Relaxed structures from a DFT study of Ni on Ga's site at the P core of the perfect 60° dislocation in GaP (F-43m)

They can include metastable forms and reference structures, such as a clean host or a free molecule. Learned potentials proposed many of the starting structures, and made any amorphous part.

The defect in the dipole's cell (Ga287NiP288, charge +2, net moment 1 μB), relaxed in r2SCAN:
576
Lattice="18.2202 -18.9769 -0.8794 21.7806 18.9769 0.4988 0 0 15.4207" pbc="T T T"
P 23.845 -0.411 -0.219
P 15.462 -3.609 0.036
P 22.111 -3.56 0
Ga 17.618 -2.764 -0.025
Ga 24.331 -2.753 0.007
P 20.064 -6.718 0.136
Ga 22.282 -5.928 0.123
Ni 11.229 -2.857 0.093
P 19.852 -16.204 0.192
Ga 15.505 -15.423 0.244
Ga 22.131 -15.398 0.198
P 22.294 -13.029 0.22
Ga 24.562 -12.263 0.247
Ga 17.864 -12.249 0.241
P 17.906 -9.887 0.237
P 24.618 -9.87 0.217
Ga 20.12 -9.085 0.199
P 26.878 -6.644 0.193
Ga 15.64 -5.964 0.185
P 29.165 -3.291 0.178
P 15.652 -13.064 0.297
Ga 13.534 -9.156 0.348
Ga 26.873 -9.065 0.261
P 13.488 -6.831 0.348
Ga 29.133 -5.753 0.258
P 11.332 -9.908 0.481
Ga 31.627 -2.633 0.471
Ga 9.165 -6.028 0.6
P 38.905 -0.418 0.636
P 6.938 -6.726 0.689
P 9.301 -3.683 0.742
P 32.253 -0.312 0.704
Ga 34.566 0.423 0.666
Ga 5.009 -2.745 0.834
P 35.063 2.757 0.803
Ga 33.119 6.756 0.92
P 5.596 -0.418 1.014
Ga 1.18 0.427 1.015
Ga 30.904 3.806 0.963
P 30.894 6.102 1.021
Ga 7.945 0.353 1.101
P 8.493 2.672 1.122
P 28.747 3.002 1.119
Ga 28.699 9.915 1.122
P 10.878 5.799 1.233
Ga 26.51 6.823 1.198
P 13.135 9.092 1.241
P 26.488 9.156 1.215
Ga 10.904 3.369 1.29
P 24.346 5.962 1.31
Ga 13.131 6.673 1.299
P 19.877 9.081 1.335
Ga 15.393 9.883 1.31
Ga 22.095 9.886 1.308
P 15.456 12.273 1.313
P 22.157 12.25 1.336
Ga 24.373 13.068 1.296
P 15.611 2.731 1.432
Ga 24.466 3.609 1.369
P 17.692 5.915 1.369
Ga 19.913 6.714 1.362
Ga 17.73 13.038 1.354
P 17.929 15.406 1.413
P 24.559 15.43 1.371
Ga 20.216 16.215 1.42
P 13.777 -0.498 1.517
P 22.315 2.759 1.46
Ga 17.837 3.546 1.451
Ga 15.97 0.376 1.582
P 20.522 -0.415 1.688
P 27.155 -0.338 1.708
Ga 22.695 0.412 1.67
P 18.742 -3.569 1.921
Ga 14.205 -2.831 1.855
Ga 20.935 -2.763 1.897
P 12.045 -3.731 1.987
P 25.567 -3.509 1.978
Ga 27.826 -2.654 2.033
Ga 29.07 0.867 1.966
Ga 18.784 -15.403 2.128
Ga 21.188 -12.239 2.148
P 21.241 -9.869 2.131
Ga 23.48 -9.083 2.135
P 16.745 -6.741 2.115
P 23.444 -6.702 2.068
Ga 18.934 -5.931 2.054
Ga 25.682 -5.892 2.097
P 16.543 -16.234 2.158
P 18.951 -13.039 2.163
Ga 14.599 -12.255 2.239
P 27.997 -9.906 2.208
Ga 16.809 -9.096 2.168
P 30.269 -6.611 2.216
Ga 12.341 -6.046 2.245
P 14.62 -9.916 2.263
Ga 10.217 -9.175 2.422
Ga 32.561 -5.882 2.356
P 32.721 -3.496 2.405
P 10.185 -6.866 2.488
Ga 35.072 -2.752 2.467
Ga 5.856 -5.966 2.64
P 35.583 -0.417 2.582
Ga 37.871 0.401 2.572
P 5.96 -3.626 2.732
Ga 8.166 -2.949 2.686
Ga 31.363 0.689 2.673
Ga 34.1 3.638 2.75
P 34.175 5.966 2.828
P 2.246 -0.395 2.922
P 31.898 2.962 2.861
P 8.788 -0.688 3.03
Ga 4.542 0.418 2.95
P 5.015 2.76 2.997
Ga 29.799 6.829 2.969
P 29.768 9.14 3.027
Ga 7.352 3.496 3.054
Ga 27.648 3.759 3.067
P 7.463 5.886 3.061
P 27.606 6.071 3.109
Ga 9.744 6.645 3.142
Ga 12.01 9.933 3.149
P 12.17 2.637 3.241
P 14.305 5.899 3.247
Ga 23.231 6.74 3.241
P 16.524 9.086 3.246
P 23.192 9.095 3.227
Ga 25.386 9.914 3.157
P 25.426 12.258 3.205
P 25.568 2.805 3.302
Ga 14.414 3.516 3.326
P 21.038 5.923 3.293
Ga 16.548 6.706 3.285
Ga 18.766 9.873 3.262
P 18.834 12.243 3.278
Ga 21.075 13.045 3.273
P 21.28 15.409 3.335
Ga 23.528 16.243 3.315
Ga 12.627 0.283 3.396
P 18.992 2.75 3.401
Ga 21.185 3.562 3.372
P 17.149 -0.419 3.558
P 23.842 -0.411 3.637
Ga 19.341 0.395 3.565
Ga 25.976 0.48 3.591
P 15.362 -3.603 3.835
Ga 17.542 -2.765 3.787
P 22.108 -3.56 3.851
Ga 24.329 -2.754 3.861
P 19.858 -16.207 4.045
Ga 22.14 -15.407 4.049
P 20.062 -6.717 3.99
P 26.878 -6.646 4.049
Ga 15.613 -5.95 4.024
Ga 22.28 -5.928 3.977
P 29.165 -3.292 4.033
Ga 15.504 -15.425 4.097
P 22.297 -13.036 4.075
Ga 24.567 -12.271 4.103
Ga 17.863 -12.248 4.095
P 17.905 -9.886 4.091
P 24.62 -9.876 4.074
Ga 20.119 -9.083 4.053
Ga 26.874 -9.067 4.118
Ga 29.134 -5.754 4.114
Ga 11.178 -2.988 4.097
P 10.697 -0.713 4.124
P 15.654 -13.068 4.15
Ga 13.515 -9.123 4.184
P 13.45 -6.786 4.165
P 11.322 -9.898 4.328
Ga 31.627 -2.634 4.326
Ga 9.097 -6.136 4.445
P 6.88 -6.788 4.547
P 38.917 -0.419 4.487
Ga 34.563 0.422 4.518
P 9.088 -3.843 4.572
P 32.251 -0.313 4.558
Ga 5.008 -2.743 4.695
P 35.063 2.755 4.657
Ga 30.904 3.809 4.818
Ga 33.117 6.764 4.773
P 5.552 -0.422 4.894
Ga 7.884 0.335 4.938
Ga 1.202 0.423 4.859
P 30.893 6.106 4.873
P 8.494 2.654 4.986
P 28.747 3.003 4.973
Ga 28.665 9.873 4.978
Ga 10.909 3.349 5.127
P 10.881 5.791 5.088
Ga 26.495 6.803 5.053
P 13.136 9.093 5.097
P 26.46 9.128 5.071
Ga 24.458 3.598 5.224
P 17.696 5.922 5.224
P 24.334 5.948 5.165
Ga 13.129 6.674 5.153
Ga 19.916 6.718 5.217
P 19.88 9.084 5.189
Ga 15.394 9.884 5.166
Ga 22.097 9.888 5.162
P 15.458 12.274 5.168
P 22.158 12.25 5.19
Ga 17.732 13.038 5.209
Ga 24.374 13.068 5.15
P 24.559 15.427 5.225
P 15.621 2.74 5.287
P 22.306 2.752 5.314
Ga 17.839 3.554 5.307
P 17.933 15.406 5.268
Ga 20.221 16.215 5.274
P 13.859 -0.491 5.398
P 20.499 -0.417 5.534
Ga 16.012 0.386 5.465
Ga 22.677 0.405 5.52
P 27.157 -0.338 5.562
P 18.707 -3.566 5.744
Ga 20.909 -2.766 5.733
P 25.567 -3.509 5.831
Ga 14.331 -2.808 5.792
Ga 29.071 0.868 5.821
P 23.443 -6.701 5.92
Ga 18.92 -5.926 5.899
Ga 27.825 -2.654 5.888
P 16.542 -16.234 6.012
Ga 18.783 -15.403 5.977
P 18.95 -13.039 6.015
Ga 21.187 -12.238 5.998
P 21.239 -9.868 5.983
Ga 16.801 -9.091 6.015
Ga 23.479 -9.082 5.987
P 16.729 -6.733 5.955
Ga 25.681 -5.892 5.951
P 12.25 -3.74 6.029
Ga 14.596 -12.249 6.083
P 14.611 -9.907 6.095
P 27.997 -9.912 6.065
P 30.268 -6.612 6.072
Ga 12.369 -6.058 6.122
Ga 32.561 -5.883 6.211
Ga 10.222 -9.168 6.281
P 10.198 -6.859 6.34
P 32.721 -3.496 6.26
Ga 35.072 -2.752 6.32
P 35.581 -0.417 6.433
Ga 37.868 0.401 6.418
Ga 5.845 -5.971 6.5
Ga 8.148 -2.959 6.549
Ga 31.365 0.689 6.528
P 5.943 -3.628 6.602
Ga 34.1 3.639 6.602
P 31.898 2.962 6.714
P 34.173 5.968 6.679
P 2.231 -0.396 6.79
Ga 4.521 0.418 6.819
Ga 29.801 6.829 6.825
P 8.793 -0.697 6.911
P 5.011 2.757 6.858
Ga 7.354 3.482 6.907
Ga 27.647 3.757 6.922
P 7.464 5.876 6.921
P 29.771 9.139 6.881
P 27.606 6.069 6.963
Ga 9.746 6.636 6.995
Ga 12.009 9.931 7.005
Ga 25.379 9.909 7.015
P 12.169 2.623 7.089
P 14.304 5.896 7.102
P 21.037 5.924 7.149
Ga 16.546 6.705 7.139
Ga 23.229 6.738 7.097
P 16.523 9.085 7.101
P 23.187 9.092 7.084
Ga 18.766 9.872 7.117
P 18.834 12.242 7.133
P 25.418 12.252 7.064
Ga 21.076 13.044 7.128
Ga 12.624 0.266 7.228
P 25.567 2.803 7.156
Ga 14.41 3.51 7.176
Ga 21.186 3.564 7.229
P 21.282 15.407 7.192
Ga 23.53 16.241 7.173
P 18.995 2.754 7.258
P 17.173 -0.42 7.437
Ga 19.355 0.401 7.434
Ga 25.973 0.478 7.441
P 23.838 -0.412 7.485
P 15.46 -3.602 7.735
P 22.097 -3.559 7.693
Ga 17.611 -2.763 7.67
Ga 24.321 -2.755 7.708
P 20.055 -6.715 7.837
Ga 22.274 -5.927 7.827
P 19.849 -16.206 7.897
Ga 22.128 -15.397 7.898
P 22.292 -13.028 7.926
Ga 17.861 -12.247 7.947
P 17.899 -9.883 7.94
P 24.618 -9.871 7.925
Ga 20.114 -9.082 7.904
P 26.878 -6.645 7.903
Ga 15.633 -5.956 7.889
P 29.165 -3.292 7.888
Ga 15.503 -15.419 7.95
P 15.648 -13.058 8.002
Ga 24.561 -12.263 7.951
Ga 13.53 -9.153 8.041
Ga 26.873 -9.067 7.97
P 13.481 -6.828 8.019
Ga 29.133 -5.754 7.968
Ga 11.192 -2.97 7.992
P 10.698 -0.699 8.024
P 11.328 -9.906 8.182
Ga 31.628 -2.633 8.181
Ga 9.105 -6.144 8.297
P 38.895 -0.42 8.339
P 6.886 -6.791 8.4
P 9.108 -3.851 8.422
P 32.254 -0.311 8.413
Ga 34.567 0.424 8.373
P 35.062 2.759 8.512
Ga 4.996 -2.75 8.559
Ga 33.118 6.757 8.628
Ga 1.164 0.427 8.707
Ga 30.904 3.805 8.672
P 30.893 6.101 8.728
P 5.539 -0.428 8.766
Ga 7.886 0.312 8.817
P 28.746 2.999 8.828
Ga 28.666 9.87 8.831
P 8.487 2.636 8.853
P 10.88 5.776 8.946
Ga 26.497 6.802 8.908
P 26.461 9.127 8.926
Ga 10.902 3.325 8.972
P 24.336 5.949 9.02
Ga 13.126 6.667 9.006
P 13.134 9.088 8.953
P 19.876 9.08 9.045
Ga 15.392 9.881 9.02
Ga 22.093 9.885 9.019
P 22.153 12.247 9.048
P 15.456 12.272 9.023
Ga 24.368 13.063 9.008
P 15.615 2.73 9.142
Ga 24.462 3.6 9.079
P 17.693 5.917 9.08
Ga 19.913 6.715 9.073
Ga 17.73 13.036 9.064
P 17.929 15.404 9.122
P 24.552 15.421 9.09
Ga 20.217 16.213 9.128
P 22.311 2.754 9.169
Ga 17.837 3.549 9.163
P 13.83 -0.509 9.288
Ga 16.001 0.375 9.328
P 20.522 -0.417 9.391
P 27.154 -0.339 9.415
Ga 22.693 0.408 9.377
P 18.751 -3.568 9.62
Ga 20.941 -2.765 9.6
P 25.562 -3.509 9.682
Ga 14.37 -2.816 9.658
Ga 27.822 -2.655 9.74
Ga 29.07 0.864 9.673
Ga 18.782 -15.401 9.833
P 21.236 -9.865 9.836
Ga 23.476 -9.08 9.84
P 16.743 -6.741 9.817
P 23.439 -6.699 9.772
Ga 18.934 -5.929 9.76
Ga 25.678 -5.892 9.803
P 16.541 -16.232 9.866
P 18.948 -13.037 9.869
Ga 14.597 -12.25 9.947
Ga 21.185 -12.236 9.853
P 27.995 -9.912 9.918
Ga 16.807 -9.097 9.874
P 30.267 -6.613 9.927
P 12.305 -3.8 9.854
P 14.615 -9.909 9.966
Ga 12.389 -6.113 9.963
Ga 10.226 -9.182 10.135
Ga 32.56 -5.884 10.066
P 32.72 -3.497 10.115
P 10.205 -6.876 10.192
Ga 35.071 -2.753 10.176
P 35.58 -0.417 10.291
Ga 37.867 0.403 10.279
Ga 5.851 -5.981 10.352
Ga 8.17 -3.004 10.409
Ga 31.364 0.69 10.383
P 5.955 -3.638 10.461
Ga 34.099 3.641 10.46
P 34.173 5.97 10.538
P 2.185 -0.394 10.633
Ga 4.446 0.435 10.64
P 31.897 2.963 10.571
P 4.992 2.764 10.704
Ga 7.333 3.502 10.748
Ga 29.802 6.824 10.68
P 29.772 9.132 10.734
Ga 27.649 3.755 10.778
P 7.454 5.889 10.768
P 27.606 6.066 10.818
Ga 9.74 6.636 10.842
P 8.775 -0.737 10.863
P 23.187 9.092 10.939
Ga 12.008 9.93 10.859
Ga 25.381 9.907 10.869
P 25.42 12.25 10.919
P 12.154 2.611 10.965
P 25.568 2.803 11.012
Ga 14.414 3.503 11.034
P 14.298 5.888 10.958
P 21.038 5.925 11.004
Ga 16.544 6.7 10.994
Ga 23.23 6.738 10.952
P 16.52 9.08 10.957
Ga 18.763 9.869 10.973
P 18.83 12.239 10.989
Ga 21.071 13.042 10.985
P 21.273 15.405 11.049
Ga 23.519 16.238 11.029
P 19 2.754 11.112
Ga 21.19 3.565 11.083
Ga 12.725 0.3 11.187
P 17.2 -0.421 11.283
P 23.844 -0.412 11.345
Ga 19.378 0.403 11.283
Ga 25.978 0.479 11.299
Ga 17.635 -2.762 11.533
P 15.486 -3.612 11.592
P 22.111 -3.56 11.561
Ga 24.331 -2.755 11.57
P 20.062 -6.717 11.698
Ga 15.644 -5.964 11.748
Ga 22.28 -5.928 11.686
P 29.163 -3.292 11.741
P 19.849 -16.203 11.756
Ga 15.504 -15.423 11.807
Ga 22.127 -15.397 11.757
P 22.291 -13.028 11.783
Ga 24.559 -12.262 11.807
Ga 17.863 -12.249 11.804
P 17.904 -9.886 11.799
P 24.616 -9.869 11.78
Ga 20.118 -9.084 11.762
Ga 26.871 -9.065 11.824
P 26.876 -6.644 11.756
Ga 29.132 -5.754 11.822
Ga 11.291 -3.211 11.84
P 15.652 -13.064 11.86
Ga 13.529 -9.14 11.912
P 13.482 -6.808 11.898
P 10.783 -0.908 11.878
P 11.328 -9.896 12.048
Ga 31.626 -2.633 12.035
Ga 9.114 -6.187 12.16
P 38.9 -0.418 12.201
Ga 34.565 0.423 12.23
P 6.887 -6.805 12.254
P 9.131 -3.895 12.282
P 32.252 -0.312 12.269
Ga 5.004 -2.757 12.409
P 35.063 2.757 12.367
Ga 30.905 3.81 12.53
Ga 33.119 6.765 12.488
P 5.442 -0.409 12.57
Ga 1.175 0.429 12.579
Ga 7.697 0.361 12.618
P 30.894 6.107 12.587
P 8.443 2.646 12.687
P 28.747 3.004 12.687
Ga 28.668 9.858 12.684
Ga 10.875 3.338 12.833
P 10.868 5.78 12.799
Ga 26.497 6.799 12.762
P 13.131 9.084 12.808
P 26.461 9.123 12.781
Ga 24.462 3.599 12.935
P 17.696 5.922 12.935
P 24.336 5.948 12.876
Ga 13.123 6.662 12.862
Ga 19.917 6.718 12.928
P 19.878 9.083 12.901
Ga 15.39 9.877 12.876
Ga 22.096 9.886 12.875
P 22.155 12.249 12.903
P 15.454 12.269 12.879
Ga 17.728 13.035 12.92
Ga 24.37 13.065 12.862
P 24.555 15.424 12.945
P 15.627 2.738 12.999
P 22.311 2.753 13.025
Ga 17.848 3.558 13.018
P 17.927 15.404 12.979
Ga 20.213 16.215 12.986
P 13.925 -0.488 13.146
Ga 16.078 0.397 13.18
Ga 22.693 0.408 13.234
P 20.521 -0.417 13.252
P 27.157 -0.337 13.273
P 18.751 -3.57 13.488
P 25.567 -3.508 13.542
Ga 14.395 -2.817 13.497
Ga 20.942 -2.765 13.462
Ga 29.071 0.869 13.533
P 23.443 -6.7 13.631
Ga 18.937 -5.932 13.619
Ga 27.826 -2.653 13.598
P 16.541 -16.232 13.724
Ga 18.782 -15.401 13.692
P 18.95 -13.038 13.727
Ga 21.186 -12.237 13.712
P 21.239 -9.867 13.694
Ga 16.81 -9.099 13.733
Ga 23.478 -9.081 13.698
P 16.747 -6.744 13.679
Ga 25.681 -5.891 13.661
Ga 14.6 -12.254 13.801
P 14.619 -9.915 13.823
P 27.994 -9.907 13.772
P 30.267 -6.612 13.781
P 12.322 -3.761 13.83
Ga 12.403 -6.082 13.866
Ga 32.559 -5.883 13.921
Ga 10.231 -9.161 14.005
P 32.719 -3.496 13.97
Ga 35.07 -2.752 14.032
P 10.219 -6.848 14.072
P 35.579 -0.417 14.147
Ga 37.866 0.402 14.138
Ga 5.844 -5.998 14.203
P 10.698 -1.03 14.218
Ga 31.365 0.689 14.238
P 5.953 -3.664 14.315
Ga 8.167 -3.021 14.251
Ga 34.101 3.638 14.315
P 31.899 2.962 14.426
P 34.176 5.966 14.392
P 8.579 -0.693 14.501
P 2.216 -0.393 14.503
Ga 4.497 0.434 14.538
Ga 29.805 6.835 14.539
P 4.999 2.769 14.567
Ga 7.335 3.505 14.609
Ga 27.65 3.763 14.635
P 7.455 5.891 14.626
P 29.78 9.147 14.594
P 27.61 6.075 14.675
Ga 9.738 6.643 14.702
Ga 12.008 9.932 14.714
Ga 25.381 9.903 14.725
P 12.131 2.613 14.816
P 14.293 5.881 14.812
Ga 23.231 6.737 14.808
P 16.518 9.078 14.812
P 23.188 9.091 14.795
Ga 18.762 9.868 14.828
P 18.83 12.239 14.844
P 25.416 12.244 14.774
Ga 21.072 13.043 14.839
Ga 12.634 0.286 14.943
P 25.57 2.807 14.868
Ga 14.409 3.493 14.891
Ga 21.191 3.565 14.939
P 21.039 5.924 14.86
Ga 16.541 6.695 14.85
P 21.274 15.407 14.903
Ga 23.52 16.243 14.884
P 19.001 2.754 14.968
Ga 19.376 0.403 15.148
P 17.196 -0.421 15.152
Ga 25.979 0.482 15.156
